Computed values

Task: estimate the HSE06 result for Li on the In site in cubic InAl3As4 [P-43m, No. 215] (chemically ordered alloy, elemental reservoirs (Δμ_i = 0 for all species)) (remark: not converged with the cell's size; not checked against measurements).
Answer: formation energy E_f of the defect with charge -1 for a Fermi level at the top of the valence band 2.31 eV

Task: estimate the HSE06 result for Sn on the S site in orthorhombic Sb2S3 (Wyckoff position 4c, 3-fold coordinated by Sb, mean distance 2.75 Å, elemental reservoirs) (remark: an unsure finite-size correction; not checked against measurements).
Answer: formation energy E_f of the defect with charge +6 for a Fermi level at the top of the valence band -2.31 eV

Q: What does r²SCAN with HSE06 band edges give for Pd on the In site in monoclinic InAl7N8 [Cm, No. 8] (ordered alloy, chemical potentials vs. elemental references: -1.53 eV (Pd), 0 eV (In)) (remark: not checked against measurements)?
A: The formation energy E_f of the defect with charge +2 for a Fermi level at the top of the valence band is 3.30 eV, the formation energy E_f of the defect with charge +1 for a Fermi level at the top of the valence band is 3.85 eV, the formation energy E_f of the defect with charge 0 for a Fermi level at the top of the valence band is 5.16 eV, the formation energy E_f of the defect with charge -1 for a Fermi level at the top of the valence band is 7.96 eV, the formation energy E_f of the defect with charge -2 for a Fermi level at the top of the valence band is 11.58 eV and the formation energy for E_F in the middle of the band gap is 5.16 eV.

Q: What does r²SCAN with HSE06 band edges give for interstitial N in rhombohedral BaTiO3 [R3m] (in the growth that favours it most, with chemical potentials relative to the elements of -1.03 eV for N) (remark: a lower state may be missing; not checked against measurements)?
A: The formation energy E_f of the defect with charge +4 for a Fermi level at the top of the valence band is 0.25 eV, the formation energy E_f of the defect with charge +3 for a Fermi level at the top of the valence band is 0.51 eV, the formation energy E_f of the defect with charge +2 for a Fermi level at the top of the valence band is 1.96 eV, the formation energy E_f of the defect with charge +1 for a Fermi level at the top of the valence band is 3.82 eV, the formation energy E_f of the defect with charge 0 for a Fermi level at the top of the valence band is 5.64 eV and the formation energy E_f of the defect with charge -1 for a Fermi level at the top of the valence band is 8.27 eV.

Q: What does r²SCAN with HSE06 band edges give for C on Se's site in Zn4SeS3 [P-43m] (an ordered alloy, in the growth that favours it most, with chemical potentials relative to the elements of 0 eV for C and -1.7 eV for Se) (remark: an unsure finite-size correction; not checked against measurements)?
A: The formation energy E_f of the defect with charge +4 for a Fermi level at the top of the valence band is 3.30 eV.

Q: What does r²SCAN with HSE06 band edges give for W on the B site in monoclinic Al7BN8 [Cm, No. 8] (alloy with ordered site occupancies, growth conditions best suited to forming the defect, μ_W − μ_W(elemental) = 0 eV, μ_B − μ_B(elemental) = -1.72 eV) (remark: the host itself is unstable; the chemical potentials are unsure; an unsure finite-size correction; not checked against measurements)?
A: The formation energy E_f of the defect with charge +3 for a Fermi level at the top of the valence band is -5.76 eV and the formation energy E_f of the defect with charge -4 for a Fermi level at the top of the valence band is 21.99 eV.

Q: What does r²SCAN with HSE06 band edges give for interstitial Na in cubic InAl3P4 [P-43m, No. 215] (atomically ordered alloy, growth limit most favourable to defect formation, sodium chemical potential of -0.6 eV measured from the element) (remark: a lower state may be missing; not checked against measurements)?
A: The formation energy E_f of the defect with charge +1 for a Fermi level at the top of the valence band is 0.19 eV and the formation energy for E_F in the middle of the band gap is 1.39 eV.

Q: What does r²SCAN+rVV10 with HSE06 band edges + a hydrogenic model with r²SCAN's band mass give for Er on Cd's site in Mg3CdTe4 [P-43m] (an ordered alloy, with chemical potentials relative to the elements of 0 eV for Er and 0 eV for Cd) (remark: the guest's 4f shell is frozen; not checked against measurements)?
A: The formation energy E_f of the defect with charge 0 for a Fermi level at the top of the valence band is -0.23 eV.